Crystal, System, Theory, Remark, Result, experiment
reaction Ru(EtCp)* → Ru(cyclo[C(CHCH3)CHCHCHCH])* + H* on Ru/Si-terminated CsCl-type RuSi(110), -, harmonic transition-state theory on r2SCAN+rVV10//rev-vdW-DF2, the same calculation in rev-vdW-DF2 missed its lab check on barriers, "log10 of the forward rate constant in s⁻¹ (200 °C) 1.7; log10 of the forward rate constant in s⁻¹ (300 °C) 3.6; log10 of the forward rate constant in s⁻¹ (400 °C) 5.0; log10 of the backward rate constant in s⁻¹ (300 °C, per site at unit coverages) 7.9", -
aqueous oxidation of the Si-Si bond of SiF-Si under the dimer of a nine-atom cage cut from Si(100) and capped with H (a cluster model of silicon) by HO2⁻, "3 extra explicit H2O, [etchant] = 1 M, multistep oxidation pathway", LC-ωPBE-D3(BJ)/SMD//B3LYP-D4, this method missed its lab check, "Gibbs energy barrier at 25 °C (largest rise from the reactants or any minimum reached first) 29.3 kJ/mol; log10 of the Eyring rate per bond in s⁻¹ (25 °C, 1 mol/L of etchant) 7.7", -
intrinsic stacking fault on (1 1 1) with displacement vector 1/6[1 1 -2] in fcc Ir, -, DFT-r2SCAN, -, excess volume per area 0.01 Å; shortest Ir-Ir distance 2.71 Å, -
zincblende SiGe, "complex formed by interstitial oxygen and interstitial hydrogen (O(i)–H(i)), an ordered alloy, charge 0, spin 1/2, about Cs symmetry, nucleus: Si with 4 Ge at 2.40 Å, 6.0 Å from the atom with the most spin, mean of 2 alike", PBEsol on HSE06 geometries, this charge is never the stable one, net spin on the atom (in its Voronoi cell) 0.017 electrons, -
amorphous InGaZnO4 with a low mass density of 5.24 g cm⁻³, "O atom (bonded to 2 Ga and 1 Zn; 3.46 Å from the defect) at an O vacancy (charge 0; the missing O was bonded to 2 In, 1 Ga and 1 Zn; nearest metals Ga at 1.6 Å, Zn at 1.7 Å, In at 2.5 Å, In at 3.2 Å and Ga at 3.8 Å)", DFT-r2SCAN, not checked against measurements; a learned potential made the glass; with the core hole its sign may differ, initial-state O 1s binding-energy shift (relative to its element's mean in the defect-free film) -0.09 eV; initial-state O 1s binding-energy shift (relative to the same atom without the defect) -0.26 eV, -
hydroxylated m-ZrO2(-111) with 4.5 bridging OH/nm², "reaction Ru(chd)(CO)3 → RuC9H8O3* (in which its C bonds to the surface's O; Ru(chd)(CO)3 = tricarbonyl(1,3-cyclohexadiene)ruthenium), simulation cell cross-section 1.33 nm²", r2SCAN+rVV10, not checked against measurements, reaction energy (from the separated reactants to the adsorbed products) -0.57 eV, -
silicon-I, "substitutional nickel (NiSi), N↑ − N↓ equivalent to 0 μB at q = 0 and 1 μB at q = -1", DFT-r2SCAN, the spin is unsure; this method missed its lab check, transition level above valence band (0/-1) 0.48 eV; transition level below conduction band (0/-1) 0.30 eV, "Si (Fd-3m): defect level above the valence band 0.21 eV (for Ni, acceptor, defect configuration uncertain, Hall effect or DLTS), defect level below the conduction band 0.47 eV (single crystal, for Ni, acceptor, substitutional)"
"bond-breaking attack by water, assisted by H2NCH2CH2NH2, on the Si–C bond of the low-k SiOCH model cluster Si(OH)3–CH3 in the aqueous phase", "3 additional explicit water molecules, 1 M etchant, associative mechanism", ωB97M-V/C-PCM//B3LYP-D4, this method missed its lab check, "Gibbs energy barrier at 25 °C (largest rise from the reactants or any minimum reached first) 150.0 kJ/mol; log10 of the Eyring rate per bond in s⁻¹ (25 °C, 1 mol/L of etchant) -13.5", -